DFT results

formula  space group  case  functional  remark  ²⁹Si A-tensor principal component of least magnitude [MHz]  intermediate-magnitude principal value of the ²⁹Si hyperfine tensor [MHz]  silicon-29 hyperfine interaction along the principal axis of strongest coupling [MHz]
zircon-type hafnium silicate  -  missing Hf atom, charge -1, spin 1/2, about C1 symmetry, nucleus: Si with 4 O at 1.63 Å, 3.45 Å from the atom with the most spin  HSE06  this charge is never the stable one; the isotropic part lacks core polarization  0.33  1.42  1.50
3C-silicon carbide  -  complex formed by a missing C atom and a missing Si atom, 3C polytype, charge 0, spin 1, about C3v symmetry, nucleus: Si with 4 C at 1.88 to 1.89 Å, 4.72 Å from the atom with the most spin, mean of 3 alike  HSE06  the isotropic part lacks core polarization  0.71  0.88  1.01
Si (silicon)  -  complex formed by interstitial F and interstitial O, charge 0, spin 1/2, about Cs symmetry, nucleus: Si with 4 Si at 2.31 to 2.36 Å, 2.31 Å from the atom with the most spin, mean of 2 alike  HSE06  this charge is never the stable one; the isotropic part lacks core polarization  -37.8  -38.4  -39.2
low quartz (silica)  -  complex formed by a Ge-for-Si substitution and a P-for-Si substitution, charge 0, spin 1/2, about C1 symmetry, nucleus: Si with 4 O at 1.60 to 1.62 Å, 3.15 Å from the atom with the most spin  HSE06  this charge is never the stable one; the isotropic part lacks core polarization  -14.4  -14.6  -18.1
zinc-blende SiGe  -  Ge interstitial, an ordered alloy, charge +1, spin 1/2, about Cs symmetry, nucleus: Si with 4 Ge at 2.40 to 2.41 Å, 4.62 Å from the atom with the most spin  HSE06  this charge is never the stable one; the isotropic part lacks core polarization  -65.3  -65.5  -75.0
Si2N2O  Cmc21  O on N's site next to a vacancy of Si, charge -2, spin 1/2, about C1 symmetry, nucleus: Si with 3 N at 1.64 to 1.77 Å and 1 O at 1.65 Å, 3.08 Å from the atom with the most spin  HSE06  the isotropic part lacks core polarization  9.58  10.1  11.4
β-silicon nitride  -  interstitial O, charge -1, spin 1/2, about Cs symmetry, nucleus: Si with 4 N at 1.72 to 1.74 Å, 2.82 Å from the atom with the most spin, mean of 2 alike  HSE06  this charge is never the stable one; the isotropic part lacks core polarization  0.87  3.28  3.37